First-principles data

C16H20Gd2O20S2 (space group P-1); r²SCAN+rVV10; electrons per atom (filled shells, Gd 5d): 1.1; band centre from the valence band top (filled shells, Gd 5d): -4.10 eV; electrons per atom (filled shells, Gd 4f): 7.0; band centre from the valence band top (filled shells, Gd 4f): -2.67 eV; electrons per atom (filled shells, H 1s): 0.5; band centre from the valence band top (filled shells, H 1s): -6.02 eV
ErPt2Sn (space group P63/mmc); r2SCAN meta-GGA; reflectance (450 nm): 32 %; reflectance (550 nm): 43 %; reflectance (633 nm): 55 %; reflectance (650 nm): 56 %
orthorhombic Mn<sub>5</sub>Sb (space group Cmmm, no. 65); r2SCAN meta-GGA; permittivity at 633 nm (ε1): 3.0; permittivity at 633 nm (ε2): 17
rhombohedral Ca<sub>2</sub>GdBiO<sub>6</sub> (space group R3, no. 146); r2SCAN meta-GGA; mean spins with what they induce (Gd): 7 μB
HfCu2Ga2 (space group I4/mmm); r2SCAN meta-GGA; mean Bader basin volume (Hf): 15.5 Å³; mean Bader basin volume (Cu): 13.8 Å³; mean Bader basin volume (Ga): 16.3 Å³
orthorhombic SrCuScSe<sub>3</sub> (space group Cmcm, no. 63); HSE06 hybrid DFT; calculated least direct gap: 1.82 eV; calculated band gap with spin-orbit coupling: 1.50 eV
cubic CaMgCu<sub>4</sub> (space group F-43m, no. 216); r2SCAN meta-GGA; reflectance (450 nm): 53 %; reflectance (550 nm): 70 %; reflectance (633 nm): 73 %; reflectance (650 nm): 73 %
rhombohedral BaRuO<sub>5</sub> (space group R-3c, no. 167); r²SCAN shifted to the HSE06 gap; refractive index at long wavelengths: 2.45; electronic permittivity: 5.99; refractive index at 589 nm: 3.00; birefringence at long wavelengths: 0.253; birefringence at 589 nm: 0.538; onset of direct absorption at 1 per μm: 2.20 eV